First-principles data

ordered MoS₁.₅Se₀.₅ (space group Pm, #6), freestanding sheet, number of layers: 2 | r2SCAN+D3(BJ) | mean distance to the nearest neighbour: 2.419 Å | height between the outermost atoms: 9.554 Å | mean spacing of the layers: 6.295 Å
TaP₂ (100) surface (space group C2/m, #12), t_film = 7.7 Å | DFT (PBEsol) | mean distance to the nearest neighbour: 2.388 Å | distance between the film's outermost nuclei: 6.081 Å | shortest distance between two atoms: 2.180 Å
SrAlGe (112̄0) surface (space group P6̄m2, #187), t_film = 4.3 Å | DFT (PBE) | mean distance to the nearest neighbour: 2.748 Å | distance between the film's outermost nuclei: 2.446 Å | shortest distance between two atoms: 2.459 Å
Zn5SSe4 (space group R3m), (11-20) surface, 8.0 Å film | DFT (PBE) | mean distance to the nearest neighbour: 2.393 Å | distance between the film's outermost nuclei: 6.495 Å | shortest distance between two atoms: 2.285 Å
ordered Hf₀.₅Ti₀.₅O₂, film, in (001) orientation,, film thickness ~7 Å, plane indexed on the ordered lattice, Se replacing the outermost O atoms | DFT (PBEsol) | mean distance to the nearest neighbour: 2.040 Å | height between the outermost atoms: 7.346 Å | distance from a replaced site to the nearest atom of the rest of the film: 2.484 Å
Zr₄CN₃ (010) surface (space group C2/m, #12), t_film = 6.5 Å | DFT (PBEsol) | mean distance to the nearest neighbour: 2.153 Å | distance between the film's outermost nuclei: 4.907 Å | shortest distance between two atoms: 2.103 Å
CdZn₂Te₃ (100) surface (space group I4̄m2, #119), t_film = 4.4 Å | DFT (PBEsol) | mean distance to the nearest neighbour: 2.592 Å | distance between the film's outermost nuclei: 2.745 Å | shortest distance between two atoms: 2.554 Å
Mo (111) surface, t_film = 4.5 Å | DFT (PBEsol) | mean distance to the nearest neighbour: 2.445 Å | distance between the film's outermost nuclei: 3.090 Å | shortest distance between two atoms: 2.384 Å
VPtNi (space group Imm2), (010) surface, 3.7 Å film | DFT (PBE) | mean distance to the nearest neighbour: 2.423 Å | distance between the film's outermost nuclei: 1.861 Å | shortest distance between two atoms: 2.369 Å
beta-Sn (space group I41/amd), (100) surface, 8.7 Å film | DFT (PBEsol) | mean distance to the nearest neighbour: 2.971 Å | distance between the film's outermost nuclei: 5.567 Å | shortest distance between two atoms: 2.958 Å
PbGe (112̄0) surface (space group R3̄m, #166), t_film = 3.4 Å | DFT-LDA | mean distance to the nearest neighbour: 2.667 Å | distance between the film's outermost nuclei: 1.234 Å | shortest distance between two atoms: 2.492 Å
Zr₃Cd (111) surface (space group Pm3̄m, #221), t_film = 7.6 Å | DFT (PBEsol) | mean distance to the nearest neighbour: 3.046 Å | distance between the film's outermost nuclei: 5.123 Å | shortest distance between two atoms: 3.026 Å
In₆Sn (110) surface (space group C2/m, #12), t_film = 9.7 Å | DFT (PBEsol) | mean distance to the nearest neighbour: 3.133 Å | distance between the film's outermost nuclei: 8.354 Å | shortest distance between two atoms: 3.079 Å
GaSb, film, in (110) orientation,, about 9 Å thick, with nitrogen in place of the outermost antimony | DFT (PBE) | mean distance to the nearest neighbour: 2.215 Å | height between the outermost atoms: 5.037 Å | distance from a replaced site to the nearest atom of the rest of the film: 1.915 Å
BiSbI₆ (space group R3, #146), freestanding sheet, number of layers: 2 | PBE+D3(BJ) | mean distance to the nearest neighbour: 3.043 Å | height between the outermost atoms: 10.49 Å | mean spacing of the layers: 6.885 Å
ordered IrGe₀.₅Si₀.₅ (100) surface (space group P2₁, #4), t_film = 9.7 Å | DFT (PBE) | mean distance to the nearest neighbour: 2.485 Å | distance between the film's outermost nuclei: 8.197 Å | shortest distance between two atoms: 2.390 Å
Pd, film, in (001) orientation,, about 14 Å thick, with copper in place of the outermost palladium | DFT (PBE) | mean distance to the nearest neighbour: 2.680 Å | height between the outermost atoms: 11.33 Å | distance from a replaced site to the nearest atom of the rest of the film: 2.599 Å
Nb₃Mo₄ (110) surface (space group C2/m, #12), t_film = 9.2 Å | DFT (PBE) | mean distance to the nearest neighbour: 2.625 Å | distance between the film's outermost nuclei: 8.292 Å | shortest distance between two atoms: 2.501 Å
InSbTe₃ (010) surface (space group Cc, #9), t_film = 16.3 Å | DFT (PBE) | mean distance to the nearest neighbour: 2.835 Å | distance between the film's outermost nuclei: 15.62 Å | shortest distance between two atoms: 2.756 Å
KMo3S3 (space group P63/m), (0001) surface, 8.8 Å film | DFT-LDA | mean distance to the nearest neighbour: 2.504 Å | distance between the film's outermost nuclei: 6.592 Å | shortest distance between two atoms: 2.397 Å
AlAs, (110) film, about 14 Å thick, with Sb for the outermost As | DFT (r2SCAN) | mean distance to the nearest neighbour: 2.462 Å | height between the outermost atoms: 13.05 Å | distance from a replaced site to the nearest atom of the rest of the film: 2.573 Å
Sn₄As₃ (101̄1) surface (space group R3̄m, #166), t_film = 3.6 Å | DFT (PBE) | mean distance to the nearest neighbour: 2.697 Å | distance between the film's outermost nuclei: 2.513 Å | shortest distance between two atoms: 2.660 Å
NbMoS₄ (space group Cm, #8), freestanding sheet, number of layers: 2 | PBE+D3(BJ) | mean distance to the nearest neighbour: 2.418 Å | height between the outermost atoms: 9.023 Å | mean spacing of the layers: 5.878 Å
ZrSiC₂ (101̄0) surface (space group P6₃mc, #186), t_film = 11.7 Å | DFT (PBE) (remark: doubtful: the cells may differ in a second way, such as a distortion that only some of them made, so their differences needn't come from the stated change) | mean distance to the nearest neighbour: 1.943 Å | distance between the film's outermost nuclei: 10.04 Å | shortest distance between two atoms: 1.784 Å